At the r2SCAN+rVV10 level, polar orthorhombic ZrO2 (space group 29) with a cation-site Ge fraction of 6.25% ((111) film, +1% biaxial strain, Zr30Ge2O64 SQS cell, homogeneous polarization switching with polar and spacer layers interchanged) (remark: this method missed its lab check; real films switch at far lower fields) shows a homogeneous-switching coercive field from the path's steepest slope, forward of 5.6 MV/cm and an intrinsic coercive field for backward switching, from the steepest slope of the energy path of 5.6 MV/cm.
At the r2SCAN level, interfacial Au in the Cu(111)/Si3N4(0001) coincidence interface (beta polymorph of Si3N4) (solute coverage 1 atom per 0.50 nm², 9:1 coincidence cell, 0° rotation, Si3N4 strained -0.3% and -0.3%) (remark: this method missed its lab check; an idealized interface, with no sites tried inside the Si3N4; may not be fully relaxed; the conductor would break within itself first; the fracture surfaces are metastable) shows a Rice-Wang embrittlement energy per solute atom, signed negative for embrittlers and positive for cohesion enhancers, solute ending up on the Cu fracture surface of -0.56 eV and a change in work of separation per unit area (solute on the Cu fracture surface) of -0.18 J m⁻².
At the PBE0-D4//rev-vdW-DF2 level, solid Sr(C9H10BN6)2 (C9H10BN6 has SMILES c1cnn([BH-](n2cccn2)n2cccn2)c1) (molecular crystal, space group P21/c, Z = 4 in the primitive cell) (remark: the same calculation in rev-vdW-DF2 missed its lab check on differences between like compounds) shows a sublimation energy at 0 K without ZPE of 157.9 kJ mol⁻¹, a sublimation enthalpy at 298 K from the static energy with a −2RT correction of 152.9 kJ mol⁻¹ and a dispersion component (D4) of the static energy of sublimation of 167.1 kJ mol⁻¹.
According to PBEsol on r2SCAN geometries, the (111) coherent twin boundary in BeSe [F-43m, No. 216] (rotation twin) (remark: not checked against measurements) has a fault energy per unit area of 10.7 mJ/m².
At the transition-state theory on HSE06-D3(BJ)//r2SCAN+rVV10 level, the reaction SiH3CH3(g) → SiH2CH3* + H* (dissociative adsorption) at the two atoms of one dimer (bare Si and bare Si) on Si0.75Ge0.25 (001) 2x1, clean, fully strained to Si, in-plane strain −1.0% (2.36 nm² supercell) (remark: r2SCAN+rVV10 missed its lab check on barriers; one random arrangement of the alloy) shows a log₁₀ of the first-order rate constant for reaction from the adsorbed state, in s⁻¹, at 800 °C of 10.4 and a log₁₀ of the first-order rate constant for reaction from the adsorbed state, in s⁻¹, at 1000 °C of 10.7.
According to scalar-relativistic LDA, the O + Pt system (two neutral atoms in free space) (classical trajectories on the repulsive branch of the lowest potential curve found, at the stated c.m. energy) (remark: not checked against measurements) has a σMT(E = 100 eV) of 2.81 Å², a σMT(E = 300 eV) of 1.78 Å², a σMT(E = 1000 eV) of 0.952 Å² and a σMT(E = 3000 eV) of 0.465 Å².
According to r2SCAN, interstitial O near the interface of amorphous Al2O3 on amorphous InGaZnO4 (2.3 Å into the amorphous Al2O3 from interface 1, bonded to 1 Al + 1 In + 1 O at charge +1, bonded to 2 Al + 1 In at charge -2) (remark: one site in one model; one charge is only metastable; the glass itself may hold the carrier; includes a wider rearrangement of the stack; not converged with the cell's size; the same calculation in HSE06 missed its lab check) has a (+1/0) charge transition level above the a-InGaZnO4 VBM of 0.10 eV.
According to PBEsol, O at the coincidence interface of Cu(111) with Ta-terminated rock-salt TaN(111) (one solute atom per 0.72 nm², matched at 13:9 surface cells, rotated by 13.9°, TaN strained by -2.3% and -2.3%) (remark: the same calculation in r2SCAN missed its lab check; an idealized interface, with no sites tried inside the TaN; the partner has distorted; the conductor would break within itself first) has a Rice-Wang embrittlement energy per solute atom, signed negative for embrittlers and positive for cohesion enhancers, solute ending up on the Cu fracture surface of 0.89 eV.
At the r2SCAN level, an O atom (neighbours Ga at 1.82 Å (which has 5 O), Zn at 1.89 Å (4 O), Zn at 1.99 Å (3 O); 2.48 Å from the defect) at an O vacancy (charge 0; the missing O was bonded to 2 Ga and 2 Zn; nearest metals Zn at 1.6 Å, Ga at 1.6 Å, Zn at 2.2 Å, Ga at 2.3 Å and Ga at 3.2 Å) in amorphous Ga-Zn-O with Ga:Zn = 5:1 (remark: not checked against measurements; a learned potential made the glass; with the core hole its sign may differ) shows an O 1s binding energy shift without final-state effects, relative to the O average in the defect-free film of -1.17 eV and a ΔEB(O 1s, initial state) with respect to the same site in the defect-free cell of -0.64 eV.
At the PBEsol on HSE06 geometries level, an O monovacancy in sinoite (Si2N2O) (charge -1, spin 1/2, about C1 symmetry, nucleus: Si with 1 O at 1.63 Å and 3 N at 1.72 to 1.74 Å, 4.85 Å from the atom with the most spin) shows a Voronoi atomic spin population ρ of 0.012 electrons.
According to PBEsol + Kubo-Greenwood, randomly distributed substitutional Cu on Ru sites in RuAl [Pm-3m, No. 221] (mean over directions with stationary atoms, defect-to-lattice-site ratio 6.1:100, or 12% of the ruthenium positions) (remark: not checked against measurements) has a ρ_res of 26.8 micro-ohm cm and a residual resistivity per unit defect concentration of 4.4 μΩ cm per % of sites.
According to ωB97M-V//ωB97X-D3(BJ), the gas-phase ion-pair formation e⁻ + SiEtF2 → SiF2⁻ + C2H5⁺ + e⁻ (remark: not checked against measurements) has an Eth (thermochemical, 0 K) of 9.25 eV.
At the PBEsol ΔSCF on r2SCAN+rVV10 geometries level, a Si atom (in C3H7Cl2Si; bonded to C and 2 Cl, and to O of the surface) of reacted Si(nPr)Cl3 (split into C3H7Cl2Si (on O) and Cl (with no bond to the surface)) on amorphous Al2O3 with 7.2 OH groups/nm² (areal coverage of 0.90 per square nanometer) (remark: not checked against measurements; one small patch, and a learned potential made the glass; the surface is metastable, as it has a lower form; other products may be lower) shows a core-level Si 2p3/2 binding-energy shift (relative to Si bonded to C and 3 Cl in gaseous Si(nPr)Cl3) of -0.94 eV.
At the ωB97M-V//ωB97X-D3(BJ) level, the gas-phase fragmentation reaction [IrO2(OH)2]⁺ → [OH]⁺ + IrO2(OH) (remark: not checked against measurements; unsure, as CCSD(T) disagrees) shows an E_diss at 0 K of 5.02 eV.
According to LAK, LiCa2Si3 [Pnnm] (r2SCAN structure, axes c < a < b) has a ⟨vF⟩ of 5.88 ×10⁵ m/s.
At the r2SCAN level, In on Ru's site at the I1 stacking fault on (0001) in Ru [P63/mmc] (remark: not checked against measurements; the reference site may not be converged) shows a ΔE_seg (site adjacent to the fault plane, nearest position, negative = segregation favored) of -0.550 eV.
According to LDA, two-layer PtSe2 with antiparallel alignment and atomic planes ordered AbC AcB from bottom to top (stacking order: bottom → top, anions: uppercase, applied field: D/ε0 out of plane, positive direction: up, geometry: fixed) (remark: not checked against measurements) has an α⊥/(ε_0A) (electronic polarizability normalized by area A, slope of potential step vs. field) of 9.89 Å.
At the RPBE on rescaled rev-vdW-DF2 geometries level, subsurface oxygen occupying an interstitial position in Si-terminated Mo3Si(110) (1.5 × 10¹⁴ O atoms/cm², most stable position in the 2.15–4.3 Å depth range) (remark: the same calculation in rev-vdW-DF2 missed its lab check on pure metals) shows a ΔE_abs of O vs. gas-phase H2O − H2 (negative = exothermic) of 2.90 eV and a relative energy (on-surface oxygen taken as zero) of 3.19 eV.
At the HSE06 level, a Cu dopant on a Zn site in wurtzite ZnO (charge +1, spin 1, about C1 symmetry, nucleus: Cu with 4 O at 1.88 to 1.91 Å, part of the defect and with the most spin) (remark: transition-metal guests' couplings missed their lab check; much of the isotropic part may be the PAW potential's error; the orbital term is left out, and may be large) shows a copper-63 isotropic hyperfine parameter of -285 MHz.
According to PBEsol, vacancy-compensated Y-doped Hf0.5Zr0.5O2 in the antipolar Pbca structure, 6.25% Y on cation sites, 1.56% V_O on O sites (zero stress, one Hf15Zr15Y2O63 special quasirandom structure (SQS)) (remark: not checked against measurements) has a calculated bandgap (counting any defect levels) of 3.52 eV.
According to ωB97M-V//ωB97X-D3(BJ), the gas-phase dissociation GaCl2(NH3)⁺ → GaCl(NH3)⁺ + Cl (remark: not checked against measurements) has an E_diss at 0 K of 4.01 eV.
According to RPBE//r2SCAN+rVV10, the reaction H(g) → H(surface) on Pd(111) slab, initially bare, with H surface coverage of 22.9 atoms per square nanometre (0.79 nm² supercell) (remark: r2SCAN+rVV10 missed its lab check; its electronic state is in doubt; r2SCAN+rVV10's magnetism here may be an artefact) has an average ΔE of reaction over the coverage range from zero to the present coverage of -2.47 eV.
According to transition-state theory on PBE0-D3(BJ), the gas-phase reaction GaH2(NHtBu) → GaH2(NH2) + Me2C=CH2 (remark: not checked against measurements) has a lg(k∞/s⁻¹) at T = 200 °C of -19.0, a lg(k∞/s⁻¹) at T = 300 °C of -13.3 and a lg(k∞/s⁻¹) at T = 400 °C of -9.3.
According to r2SCAN, polar orthorhombic (Pca21) HfO2 with Al on 6.25% of the cation sites and compensating vacancies on 1.56% of the O sites ((111) film at 0% biaxial strain, one quasi-random Hf30Al2O63 cell) (remark: not checked against measurements) has a unit-cell dimension a of 5.250 Å, a unit-cell edge b of 5.009 Å and a lattice constant c of 5.038 Å.
According to r2SCAN, Cl at the Σ7 (321)[-111] symmetric tilt grain boundary in fcc Ir (substituting for Ir 1.0 Å from the boundary plane, one solute atom per 0.83 nm²) (remark: this method missed its lab check) has a segregation energy relative to a substitutional site in bulk Ir (negative = favorable segregation) of -1.88 eV.
According to HSE06 on r2SCAN geometries, an O atom (bonded to 2 In and 1 Ga; 3.33 Å from the defect) at an O vacancy holding two H (charge +2; as one H on metal and a hydroxyl; the missing O was bonded to 2 In and 2 Ga; nearest metals Ga at 1.8 Å, In at 2.0 Å, Ga at 2.4 Å, In at 2.6 Å and In at 3.7 Å) in amorphous InGaZnO4 quenched at 270 K/ps (remark: such values missed their lab check; a learned potential made the glass) has a ¹⁷O NMR quadrupolar coupling parameter C_Q of 6.39 MHz.
At the r2SCAN ΔSCF level, a Ta dopant on a Sn site in rutile SnO2 (charge +1, atom: Sn with 6 O at 2.04 to 2.12 Å, 3.2 Å from the defect) (remark: such values missed their lab check, which had only other elements) shows a Sn 3d core-electron binding energy shift (ΔCEBE) relative to the pristine lattice of 0.52 eV, an initial-state contribution to the Sn 3d core-level shift relative to the perfect crystal of 0.55 eV and a final-state relaxation contribution to the Sn 3d BE shift from the perfect-lattice value of -0.03 eV.
According to ωB97M-V//r2SCAN+rVV10, the reaction InH* + F* + H2(g) → InH2* + HF(g) at a top In atom (originally bonded to 6 F) on (01-12)-oriented InF3 surface (1.17 nm² supercell) (remark: not checked against measurements; a state may be metastable) has a ΔE_rxn for the ligand-uptake step of 0.82 eV.
According to optB88-vdW//rev-vdW-DF2, the reaction Cu(hfac)2* → Cu(CF3C(O)CC(CF3)O)(hfac)* + H* on Al-terminated θ-CuAl2(001) precovered with 21.9 Cu per nm² (1.83 nm² cell, hfac: hexafluoroacetylacetonate) (remark: the same calculation in rev-vdW-DF2 missed its lab check on clean surfaces' barriers; the surface itself rearranges; counts from the reactant's rearranged layer; the layer is metastable) has a transition-state energy referenced to the vapour-phase reactant of -2.00 eV.
According to r2SCAN on PBEsol geometries, site-exchange disorder in Al5Mo [R-3c, No. 167] (long-range order parameter S = 0.74, with 1 fully ordered and 0 fully disordered) has an approximate Al share of the projected DOS at the Fermi level of 26 % and an approximate Mo share of the projected DOS at the Fermi level of 74 %.
At the ωB97X-D3(BJ) level, gaseous CF3OCH3⁻ (doublet, in loosely held pieces, anion of: methyl trifluoromethyl ether) shows a zero-point energy of 1.275 eV.
At the r2SCAN+rVV10 level, a SrTiO3–CaTiO3 perovskite superlattice with (111) orientation (1/3 cation-layer sequence, zero stress, sp. gr. P21) (remark: not checked against measurements) shows a fraction of O character at the top of the valence band of 0.95 and a titanium character of the conduction-band-edge states of 0.95.